* GaN, Li incorporated on the Ga sublattice (Li_Ga), charge -1, spin 1/2, about C3v symmetry, nucleus: Ga with 4 N at 1.95 to 1.96 Å, 2.97 Å from the atom with the most spin: PBEsol on HSE06 geometries quadrupole coupling eQVzz/h of ⁶⁹Ga 2.90 MHz, net spin on the atom (in its Voronoi cell) -0.002 electrons
* monoclinic Ga2O3, N incorporated on the O sublattice paired with a Ga-site vacancy (N_O–V_Ga), charge -1, spin 1/2, on the Ga site with 4 O at a mean 1.84 Å and the O site with 3 Ga at a mean 1.87 Å, about C1 symmetry, nucleus: Ga with 5 O at 1.92 to 2.01 Å and 1 N at 2.12 Å, part of the defect, 2.12 Å from the atom with the most spin: DD-PBE0 on HSE06 geometries (remark: this charge is never the stable one) quadrupole coupling eQVzz/h of ⁶⁹Ga -21.7 MHz, net spin on the atom (in its Voronoi cell) -0.003 electrons
* InGaZnO4 (space group P2/m), Ga on Zn's site next to N on O's site, Ga and Zn ordered in rows, charge +1, spin 1/2, on the O site with 2 Ga and 2 Zn at a mean 2.03 Å, about Cs symmetry, nucleus: Ga with 3 O at 1.86 to 1.91 Å and 1 N at 1.93 Å, part of the defect, 1.93 Å from the atom with the most spin: DFT-HSE06 quadrupole coupling eQVzz/h of ⁶⁹Ga 18.1 MHz, field-gradient asymmetry η 0.83, net spin on the atom (in its Voronoi cell) -0.006 electrons, net s spin on the atom (in its PAW sphere) -0.007 electrons, net p spin on the atom (in its PAW sphere) -0.009 electrons, net d spin on the atom (in its PAW sphere) 0.005 electrons